First-principles data

Formula & Space group & Case & Functional & Remark & Result \\
\hline
BaAgBi & P4/nmm & (100) surface, 12.4 Å film & r²SCAN+D3(BJ)-ATM & - & EA 3.07 eV \\
TiNiSi-type MnCoGe & - & (001) slab, film thickness 10.5 Å & DFT-r2SCAN & - & DOS within ~0.2 eV of E$_{F}$ 0.471 states/eV per atom; spin polarization around the Fermi energy 4.64 %; largest single-site spin moment (m$_{max}$) 3.790 μB \\
tetragonal BaIrPtGa$_{2}$ & P4/nmm, No. 129 & (100) slab, film thickness 6.6 Å & DFT-HSE06 & doubtful & DOS within ~0.2 eV of E$_{F}$ 0.311 states/eV per atom \\
triclinic H$_{2}$CuSeO$_{5}$ & P$\bar{1}$, No. 2 & neutral interstitial fluorine atom, simulation box of 36 atoms & DFT-r2SCAN & - & net spin magnetic moment per cell 5 μB; largest single-site spin moment (m$_{max}$) 0.943 μB \\
monoclinic Mn$_{3}$Zn$_{2}$Ga$_{2}$ & C2/m, No. 12 & - & PET-OMat-S (machine-learned potential) & - & modulus of rigidity (Hill average) 36.37 GPa; Young's modulus (Voigt–Reuss–Hill average) 95.01 GPa; Poisson's ratio from the Hill-averaged bulk and shear moduli 0.306; longitudinal wave velocity of the polycrystalline aggregate 4.193 km/s; transverse wave speed c$_{T}$ in a polycrystalline solid 2.216 km/s; Debye temperature from elastic constants 306.5 K \\
cubic AgCu$_{4}$Bi & F$\bar{4}$3m, No. 216 & substitutional magnesium impurity at the silver site, site fraction 1/4 & DFT-r2SCAN & - & cell parameter a 7.126 angstrom; average of the 16 shortest interatomic distances from the doping site 2.987 angstrom; change in average atomic volume 0.314 % \\
monoclinic SrCaCd$_{2}$P$_{3}$ & Cm, No. 8 & - & DFT-PBEsol & - & calculated band gap 0.46 eV \\
hexagonal CrPt$_{5}$ & P$\bar{6}$2m, No. 189 & - & DFT-PBEsol & - & net magnetic moment μ 0.40 μ_B/atom \\